Simulation summary

[PET-MAD-S 1.6 (machine-learned potential)] ordered Sn0.25Ge1.75Pb (P3m1): minimum optical phonon frequency ω_min at the Γ point (imaginary modes negative) = 20.74 cm⁻¹
[DFT-PBEsol] Al2Cs2P2S (C2/m), ε_biax = +1% in the (001) plane: minimum optical phonon frequency ω_min at the Γ point (imaginary modes negative) = 51.94 cm⁻¹
[PET-OMat-S (machine-learned potential)] ZnNiPtAg (I-4m2): minimum optical phonon frequency ω_min at the Γ point (imaginary modes negative) = 128.8 cm⁻¹
[DFT-PBEsol] Hg3S2Te (I-4m2) (remark: metallic, and in good metals electrons carry most of the heat; the lattice part leaves out scattering by electrons, so may be too high): minimum optical phonon frequency ω_min at the Γ point (imaginary modes negative) = 17.27 cm⁻¹, average lattice thermal conductivity at 300 K = 0.571 W/mK, κL (⊥ c, 300 K) = 0.650 W/mK, mean phonon thermal conductivity κph at 300 K, excluding phonon-isotope scattering = 0.572 W/mK
[MACE-MPA-0 (machine-learned potential)] AuAgPt2Zr8 (I4/mmm), ε_biax = -2.4% in the (100) plane: minimum optical phonon frequency ω_min at the Γ point (imaginary modes negative) = 28.53 cm⁻¹
[PET-OMAD-S (machine-learned potential)] SnCdPAs (I212121): minimum optical phonon frequency ω_min at the Γ point (imaginary modes negative) = 51.17 cm⁻¹
[DFT-PBEsol] NbZrP (I4/mmm): minimum optical phonon frequency ω_min at the Γ point (imaginary modes negative) = 135.8 cm⁻¹
[DFT (r2SCAN)] InAg5F8 (I-4): minimum optical phonon frequency ω_min at the Γ point (imaginary modes negative) = 31.81 cm⁻¹